{"compound": "GaAs", "space_group": "F-43m, cubic", "system": "O_As at the As core of the vacancy-type Frank partial dislocation, b = 1/3⟨111⟩, line direction ⟨110⟩, stacking fault on (111), lowest-energy core structure found, one defect per 16.0 Å of dislocation line", "method": "HSE06 on r2SCAN geometries", "remark": "not checked against measurements", "most stable charge state (at the core, Fermi level at mid-gap) [e]": 1, "most stable charge state (in the bulk, Fermi level at mid-gap) [e]": 1, "transition level above the bulk valence band (+1/-1, in the bulk) [eV]": 0.97}
{"compound": "AlN", "system": "nickel atom occupying an aluminum lattice site, charge -1, spin 1, about Cs symmetry, nucleus: Ni with 4 N at 2.01 to 2.03 Å, part of the defect and with the most spin", "method": "PBEsol on HSE06 geometries", "remark": "transition-metal guests' couplings missed their lab check; much of the isotropic part may be the PAW potential's error; the orbital term is left out, and may be large", "isotropic ⁶¹Ni hyperfine coupling a [MHz]": 36.0}
{"compound": "Si_C near the SiO2/4H-SiC polar-face interfaces (model 3)", "system": "5.8 Å into 4H-SiC from interface 2 (C face, (000-1), 4H-SiC/SiO2), site bonded to 4 Si", "method": "HSE06", "remark": "one site in one model; one charge is only metastable; this method missed its lab check", "transition level above valence band of 4H-SiC (+2/+1) [eV]": -0.24, "transition level below conduction band of 4H-SiC (+2/+1) [eV]": 3.38, "transition level above valence band of amorphous SiO2 (+2/+1) [eV]": 2.48, "transition level below conduction band of amorphous SiO2 (+2/+1) [eV]": 4.99}
{"compound": "AlTi", "space_group": "P4/mmm, tetragonal", "system": "L1₀, equal biaxial tensile strain in (100), normal direction relaxed", "method": "r²SCAN", "remark": "run without spin, though a magnetic state lies lower at the highest stress", "strain energy (at 0.8% biaxial strain) [meV/atom]": 1.2, "strain energy (at 2% biaxial strain) [meV/atom]": 6.9, "strain energy (at 4% biaxial strain) [meV/atom]": 24.8, "strain energy (at 6% biaxial strain) [meV/atom]": 52.1, "strain energy (at 8% biaxial strain) [meV/atom]": 86.8, "strain energy (at 9% biaxial strain) [meV/atom]": 105.9}